Computed values

According to HSE06, as a correction to r2SCAN, the (01-12) surface of K2BaO2 (space group P-3m1) has an E_vac − E_VBM (HSE06) of 3.24 eV and a depth of the HSE06 conduction band minimum below the vacuum level of -0.40 eV.
At the HSE06, as a correction to r2SCAN+rVV10 level, the (1 0 1) surface of Rb2LiAlAs2 (space group Pmma, orthorhombic) (remark: about 1.1 eV more on a face of like energy) shows an E_vac − E_VBM (HSE06) of 2.32 eV and an EA (HSE06, most stable surface) of 1.77 eV.
At the HSE06, as a correction to r2SCAN+rVV10 level, the (0001) surface of Li2VF6 (space group R-3, rhombohedral) shows an E_vac − E_VBM (HSE06) of 9.42 eV and an EA (HSE06, most stable surface) of 6.74 eV.
According to HSE06, as a correction to r2SCAN, the (0 1 0) surface of M'-type YTaO4 (against: SiC) has an E_vac − E_VBM (HSE06) of 8.68 eV and a depth of the HSE06 conduction band minimum below the vacuum level of 2.99 eV.